Simulation summary

ordered K₀.₅Rb₀.₅F₂ (Cmmm) was studied in DFT-PBEsol (remark: doubtful: the cell and its end members may not have kept one structure), where its energy of mixing from RbF2 and KF2 in the I4/mmm structure equals 6.758 meV/atom.